Computed values

Compound; Space group; System; Theory; Remark; Surface energy γ [J/m²]
Ni2TiSi; Fm-3m, #225; (311) slab, non-spin-polarized; DFT-r2SCAN; -; 2.0
kesterite-type Ag2ZnGeS4; -; (101) slab; r2SCAN+rVV10; -; 0.6
Cs2KSbBr6; Fm-3m; (100) surface; r2SCAN+rVV10; perhaps lowered by a distortion; 0.2
thorium titanate; C2/c, #15; (111) slab; DFT-r2SCAN; -; 0.9